WC predicts that WRuCoNi (Pmmm) has a DOS within ~0.2 eV of EF of 0.685 states/eV per atom, an average Fermi velocity of 2.847 10⁵ m/s, a spin polarisation near the Fermi level of -28.64 % and a maximum site-projected spin moment of 0.584 μ_B.
sX-LDA gives ZnAu2Sc2In3 (P-4m2) a DOS within ~0.2 eV of EF of 0.370 states/eV per atom.
optB88-vdW predicts that MoWAl (Cmcm) has a DOS within ~0.2 eV of EF of 0.577 states/eV per atom.
HSE06 predicts that ordered Sn0.5Ge2.5C (R3m) ((0001) biaxial strain, ε∥ = +1.5%, ε⊥ = 0) has a DOS within ~0.2 eV of EF of 0.065 states/eV per atom, a strain energy Es of 5.291 meV atom⁻¹ and a mean in-plane stress σ∥ (positive = tensile) of 2.825 GPa.
r²SCAN gives Hf2Ge (I4/mcm) (+4.5% uniaxial strain along [100], other dimensions held) (remark: doubtful) a DOS within ~0.2 eV of EF of 0.309 states/eV per atom.
HSE12s gives Ni2YGeP (I4mm) a DOS within ~0.2 eV of EF of 0.310 states/eV per atom.
BEEF-vdW gives Nb2Zn (I4/mcm) a DOS within ~0.2 eV of EF of 0.847 states/eV per atom.
rVV10 predicts that ErHBr2 (P6_3/mmc) has a DOS within ~0.2 eV of EF of 1.446 states/eV per atom, a spin polarisation near the Fermi level of -91.86 % and a maximum site-projected spin moment of 2.779 μ_B.
MS-PBEl gives V3Se (Pm-3n) a DOS within ~0.2 eV of EF of 0.596 states/eV per atom.
LAK gives YCaS2 (P4/mmm) a DOS within ~0.2 eV of EF of 0.289 states/eV per atom and an average Fermi velocity of 7.807 10⁵ m/s.
r²SCAN predicts that Sc3N2 (P-3m1) (+1.5% biaxial strain in the (0001) plane) has a DOS within ~0.2 eV of EF of 0.328 states/eV per atom, a strain energy Es of 7.106 meV atom⁻¹ and a mean in-plane stress σ∥ (positive = tensile) of 5.224 GPa.
WC predicts that GaSc4C2Sb (P-6m2) (remark: doubtful: the average over energy may be far from the value at the Fermi level itself, and can even change the other way) has a DOS within ~0.2 eV of EF of 0.382 states/eV per atom.